Simulation summary

amorphous InGaZnO4 with a low mass density of 5.53 g cm⁻³, O atom (of a hydroxyl; neighbours Zn at 1.94 Å (which has 4 O), Zn at 2.12 Å (4 O), In at 2.32 Å (5 O); H at 0.995 Å; 0.99 Å from the defect) at interstitial H (charge -1; as a hydroxyl; nearest metals Zn at 2.3 Å, Zn at 2.4 Å, Ga at 3.0 Å, In at 3.0 Å and Zn at 3.0 Å); LAK on r2SCAN geometries (remark: such values missed their lab check; a learned potential made the glass; metals trap two of the electrons, and in HSE06 such forms are almost never as stable as charge +1; includes a lasting rearrangement of the glass; the sign means little, as η is near 1); ¹⁷O C_Q: -4.93 MHz; asymmetry parameter of the nuclear quadrupole interaction: 0.80